Computed values

Formula & Symmetry & Functional & Volume [Å³/atom] \\
\hline
Sr$_{16}$Y$_7$Bi$_8$SnO$_{48}$ & P$\bar{1}$ & r2SCANh & 15 \\
barium metatantalate & P$\bar{3}$1m & r2SCAN0 & 16 \\
spinel magnesium scandium selenide & - & r²SCAN & 25 \\
Sr$_3$MgSn$_3$ & Pmmn & r²SCAN & 33 \\